First-principles data

crystal & case & theory & remark & ε(+2/+1) − E_VBM, 4H-SiC [eV] & +2/+1 charge-transition level with respect to the 4H-SiC CBM, positive below it [eV] & defect level (+2/+1) above E_V of a-SiO₂ [eV] & trap depth below the conduction band of amorphous SiO₂, +2/+1 transition [eV] \\
\hline
V_C near the interface of SiO₂ on polar 4H-SiC surfaces (interface model 3) & z = 3.2 Å on the 4H-SiC side of interface 2 (C-face (0001̄) 4H-SiC against SiO₂), bonded to 4 Si atoms & HSE06 & one site in one model; a metastable level; a nearby site is lower; a lower state of another sort isn't counted; this method missed its lab check & 1.36 & 1.78 & 4.04 & 3.43 \\